Simulation summary

Within MACE-MPA-0 (machine-learned potential), ZnCdAl₃GaO₈ [P1̄] is found to have a heat of formation of -2.32 eV per atom.
Ti₂AlC [R3̄m] was studied in RPA@r2SCAN, where its heat of formation equals -0.70 eV per atom.
NaAgCaPbCl₆ [R3] was studied in PBEsol+D3(BJ) (remark: doubtful: it includes the strain energy of another functional's geometry), where its heat of formation equals -1.58 eV per atom.
Li₂Tl₂STe₂Se [C2] was studied in r2SCAN+D4 (remark: doubtful: it includes the strain energy of another functional's geometry), where its heat of formation equals -0.64 eV per atom.
Within DFT-PBEsol, BaSr3Zn2 [P4mm] is found to have a heat of formation of -0.12 eV per atom.
Within PET-OMAD-S (machine-learned potential), Hg2Zn3S4Se [R3m] is found to have a heat of formation of -0.52 eV per atom.
Within PET-OMat-S+D3(BJ) (machine-learned potential), Na₂LiAu₃C₆ [R32] is found to have a heat of formation of 0.29 eV per atom.
Within DFT-PBEsol, Sc₄In₂N [I4/mmm] is found to have a heat of formation of -0.87 eV per atom.
Ga₂AlAsSb₂ [I4̄m2] was studied in hybrid DFT (HSE06), where its heat of formation equals 0.03 eV per atom.
Within DFT (LDA), ordered Ge₀.₄Si₀.₆ [Imma] (remark: doubtful: it includes the strain energy of another functional's geometry) is found to have a heat of formation of 0.02 eV per atom.
palmierite-type Ba3Nb2O8 [R-3m] was studied in DFT (LDA) (remark: doubtful: it includes the strain energy of another functional's geometry), where its heat of formation equals -3.19 eV per atom.
Nb₂Ga [I4/mmm] was studied in MS2, where its heat of formation equals -0.25 eV per atom.
Within r2SCAN+rVV10, K2YCoO4 [Pm] (remark: doubtful: it includes the strain energy of another functional's geometry) is found to have a heat of formation of -2.04 eV per atom.
Within MACE-MPA-0 (machine-learned potential), CdPb₃S₄ [Pm3̄m] is found to have a heat of formation of -0.49 eV per atom.
Within DFT (r2SCAN), K₂TiH₅ [P4/mmm] is found to have a heat of formation of -0.21 eV per atom.
SnSiTe3 [P-31m] was studied in BEEF-vdW, where its heat of formation equals -0.16 eV per atom.